Computed values

Formula & Symmetry & Method & Result \\
\hline
monoclinic GaFe₈Zn₃O₁₆ & Pm, monoclinic & r²SCAN+U & electrons per atom (filled shells, Zn 3d) 9.9; band centre from the valence band top (filled shells, Zn 3d) -6.28 eV; electrons per atom (filled shells, Fe 3d) 5.7; band centre from the valence band top (filled shells, Fe 3d) -7.02 eV; electrons per atom (filled shells, Ga 4s) 0.5; band centre from the valence band top (filled shells, Ga 4s) -7.92 eV \\
hexagonal Tl₂AuMg₃Gd₃ & P-62m, hexagonal & r2SCAN meta-GGA & electrons per atom (filled shells, Gd 5d) 2.2; band centre from the Fermi level (filled shells, Gd 5d) -1.63 eV; electrons per atom (filled shells, Gd 4f) 7.0; band centre from the Fermi level (filled shells, Gd 4f) -5.64 eV; electrons per atom (filled shells, Au 5d) 9.7; band centre from the Fermi level (filled shells, Au 5d) -4.91 eV \\
NaPb2GaI6 & R3 & r²SCAN+rVV10 & electrons per atom (filled shells, Pb 6s) 2.0; band centre from the valence band top (filled shells, Pb 6s) -7.59 eV; electrons per atom (filled shells, Pb 6p) 1.6; electrons per atom (filled shells, Ga 4s) 2.0; band centre from the valence band top (filled shells, Ga 4s) -3.39 eV; electrons per atom (filled shells, Ga 4p) 1.1 \\
Ba3Pd7Au2 & R-3m & r2SCAN meta-GGA & electrons per atom (filled shells, Ba 5p) 6.0; band centre from the Fermi level (filled shells, Ba 5p) -13.41 eV; electrons per atom (filled shells, Pd 4d) 9.5; band centre from the Fermi level (filled shells, Pd 4d) -2.26 eV; electrons per atom (filled shells, Au 5d) 9.8; band centre from the Fermi level (filled shells, Au 5d) -4.14 eV \\